DFT results

formula	space group	functional	Bi2Te3–Sb2Te3 mixing energy (R-3m endmembers as reference) [meV per atom]
BiSbTe3	P2/m	PET-OMat-S+D3(BJ) (machine-learned potential)	1.011